K2Ca2PAs (space group P4mm), S replacing As, 1-in-4 replacement by PET-OMat-S+D3(BJ) (machine-learned potential) -> substitution energy E_sub -1.32 eV
Sn2Ge3SSe4 (space group Cm), Al replacing Sn (next to 6 Se), 1-in-6 replacement by BEEF-vdW (remark: doubtful: it includes the strain energy of another functional's geometry) -> substitution energy E_sub 0.38 eV
B-V2O5 (space group C2/c), Re substituting for V, 1 in 8 by HSE06 hybrid DFT (remark: doubtful: the cell isn't fully relaxed) -> substitution energy E_sub 2.11 eV
La3Cu (space group Pnma), Sr substituting for La (15-fold site), 1 in 24 by BEEF-vdW (remark: doubtful: it includes the strain energy of another functional's geometry) -> substitution energy E_sub 0.32 eV